Within r2SCAN meta-GGA, Zr diffusing along the Rh(111)/TiN(111) CSL interface (Ti termination) (matched at 16:13 surface cells, rotated by 13.9°, TiN strained by -0.4% and -0.4%) (remark: this method missed its lab check; an idealized interface) is found to have an energy of substitutional Zr above the most favourable Zr configuration there of 0.00 eV.

Within PBEsol on HSE06 geometries, a substitutional nitrogen atom neighboring a monovacancy in diamond-cubic Ge (at the measured lattice, charge -2, spin 1/2, about Cs symmetry, nucleus: Ge with 4 Ge at 2.45 to 2.47 Å, 4.28 Å from the atom with the most spin, mean of 2 alike) (remark: probably depends on the cell's size; sensitive to the k-mesh) is found to have a local spin population from Voronoi analysis of 0.020 electrons.

Calcium on the gallium site neighboring chlorine on the oxygen site in monoclinic Ga2O3 (charge +2, spin 1, on the Ga site with 4 O at a mean 1.84 Å and the O site with 3 Ga at a mean 1.91 Å, about C1 symmetry) was studied in HSE06 hybrid DFT, where its total calcium spin population equals 0.01 electrons, its total chlorine spin population equals 0.01 electrons, its total gallium spin population equals -0.04 electrons and its total oxygen spin population equals 2.02 electrons.

Within r2SCAN meta-GGA, an indium monovacancy neighboring a hydrogen interstitial in CuAu-type In0.5Ga0.5As (In and Ga in alternate (001) planes (the real alloy is mostly random), charge -1, Cs symmetry, local vibrational mode: the 2nd highest of 3, a bend or wag of H across its bond to As) (remark: a nearby empty level may soften the modes too much) is found to have a harmonic vibrational frequency of 582 1/cm, a harmonic mode frequency ω (64-site supercell, Brillouin zone sampled at one point) of 606 1/cm and a harmonic LVM frequency ω after D-for-H substitution at the defect of 418 1/cm.

the reaction CH3CH(CH3)NCHCH3* → CH3CH(CH3)NCCH3* + H* on Ni/Si-terminated NiSi(010) (axes b < a < c) was studied in rev-vdW-DF2, where its dTS(C-H), breaking bond equals 1.82 Å, its transition-state imaginary-mode wavenumber with immobile slab atoms, sign dropped equals 229 1/cm, its q_Bader(ads) at the TS equals -1.18 e and its ZPE difference between transition state and initial state equals -0.17 eV.

Within LAK on r²SCAN geometries, an O atom (bonded to 1 In and 2 Ga; 3.63 Å from the defect) at an O vacancy holding two H (charge +2; as one H on metal and a hydroxyl; the missing O was bonded to 3 Ga; nearest metals Ga at 1.8 Å, Ga at 2.3 Å, Ga at 2.7 Å, Ga at 3.0 Å and Ga at 3.0 Å) in amorphous ternary oxide containing indium and gallium in a mole ratio of 1 to 2 (remark: such values missed their lab check; a learned potential made the glass) is found to have an electric quadrupole coupling constant C_Q of the O-17 nucleus of 5.69 MHz.

amorphous indium germanium oxide (In:Ge = 5:1 in atomic ratio) with interstitial hydrogen (charge +1, as a hydroxyl whose O is bonded to In at 2.16 Å, In at 2.16 Å, In at 2.45 Å, with the next O 2.56 Å from H) was studied in r2SCAN meta-GGA (remark: a learned potential made the glass; this method's wavenumbers just missed their lab check), where its O-H stretching vibration wavenumber without anharmonic correction equals 3757 1/cm, its O–H bond length equals 0.965 Å and its QTAIM charge of H equals 0.58 e.

Within TASK on r²SCAN+rVV10 geometries, a tetragonal P4mm PbTiO3(001) ferroelectric capacitor with Ir(001) electrodes under short-circuit boundary conditions (16 cation planes thick, ending in TiO2 below and PbO above, fcc Ir strained to fit the film, abrupt single-domain model, at the bottom electrode) (remark: the same calculation in r2SCAN+rVV10 missed its lab check; carriers spilled into the film in r2SCAN+rVV10, so barriers and fields reflect a pinned band edge, not the interface; includes any change in the interface's bonding) is found to have an n-type SBH difference between polarization states (away from minus toward the electrode) of 1.45 eV.